Within RPBE//rev-vdW-DF2, *NH3 → *NH2 + *H over Mo(111) (remark: not checked against measurements) is found to have a reaction energy (each species adsorbed separately) of -0.55 eV.
the reaction SiOC(CH3)(CHC(CH3)(O))* → acac* + Si* on Ru(10-15) (acac: acetylacetonate) was studied in optB88-vdW//rev-vdW-DF2 (remark: not checked against measurements), where its reaction energy (each species adsorbed separately) equals -0.24 eV.
Within rev-vdW-DF2, the reaction RhO(cod)* → RhO* + cod* on Rh(111) (cod: 1,5-cyclooctadiene) (remark: this method puts whole depositions too far uphill) is found to have a reaction energy (each species adsorbed separately) of 1.09 eV.
Within HSE06-D3(BJ)//r2SCAN+rVV10, the reaction O-H* + Ru(dmpd)2 → O-Ru(dmpd)* + Hdmpd (Ru(dmpd)2 = bis(2,4-dimethylpentadienyl)ruthenium) at a full inhibitor layer of bis(dimethylamino)dimethylsilane (bound by SiMe2(NMe2)2 + H* → SiC4H12N* + C2H7N; 0.7 per nm²) on methylated amorphous SiO2 with 2.8 Si-CH3/nm² and 1.4 OH/nm² (model of SiOCH) (1.45 nm² periodic slab model) (remark: not checked against measurements; one patch of a glass that a learned potential made; the slab may have a lower form) is found to have a reaction energy (from the separated reactants to the adsorbed products) of 1.97 eV and a reaction energy (from the separated reactants to the separated products) of 1.44 eV.
*SiHCl → *SiCl + *H over W(110) was studied in RPBE//rev-vdW-DF2 (remark: not checked against measurements), where its reaction energy (each species adsorbed separately) equals -0.49 eV.